Crystal  Space group  Theory  E_form [eV/atom]
Cr3K4Cl10  I4/mmm  r2SCAN+U+rVV10  -1.78
KTlCu2Br4  I222  r2SCAN+rVV10  -0.86